compound  method  remark  log10(k_∞/cm³ molecule⁻¹ s⁻¹) at 100 °C  log10(k_∞/cm³ molecule⁻¹ s⁻¹) at 200 °C  log10(k_∞/cm³ molecule⁻¹ s⁻¹) at 300 °C  log10(k_∞/cm³ molecule⁻¹ s⁻¹) at 400 °C
the gas-phase oxidative addition CuCp + CH3OH → CuH(CH3O)Cp  transition-state theory with Eckart tunneling on ωB97M-V//ωB97X-D3(BJ)  this method missed its lab check on rates; may be far slower at low pressure  -27.0  -24.2  -22.3  -20.9
gas-phase formation of TaBrF4 and HBr from TaBr2F3 and HF by protonolysis  transition-state theory with Eckart tunneling on CCSD(T)//ωB97X-D3(BJ)  the same calculation in ωB97M-V missed its lab check on rates; overstated, as the saddle lies below the reactants; its basis overbinds saddles with such heavy atoms, so the barrier is probably too low  -12.5  -12.6  -12.7  -12.7